Within optB88-vdW//r2SCAN+rVV10, the reaction C10H23OSi* + H* → C10H24OSi at a full inhibitor layer of (dimethylamino)dimethyl(octyl)silane (bound by SiMe2(nOct)(NMe2) + H* → SiC10H23* + C2H7N; 0.7 per nm²) on methyl-terminated amorphous SiO2 with residual OH (2.8 Si-CH3 and 1.4 OH per nm²), a model of SiOCH (1.45 nm² of surface per supercell) (remark: r2SCAN+rVV10 missed its lab check on layers' densities and losses; crowded by its periodic images; from a constrained structure, not a true saddle; one patch of a glass that a learned potential made; the products lie above the transition state; the saddle may be that of another motion; the slab may have a lower form) is found to have a ΔE‡ of 5.36 eV.
Within RPBE//r2SCAN+rVV10, the etch step (*Si)2SiF2 + HF(g) → (*Si)SiF3 + *SiH (HF breaking the Si-Si back bond; once the site has reacted with 1 F2) on Si(111):F with one F per top Si (periodic surface cell, 1.15 nm² in area) (remark: r2SCAN+rVV10 missed its lab check on barriers; an adsorbed atom starts beneath the surface) is found to have a ΔE‡ relative to the adsorbed state of 1.44 eV, a transition state energy with respect to the separated reactants of 1.54 eV and a max_(i<j) (E_j − E_i) along the reaction path of 1.54 eV.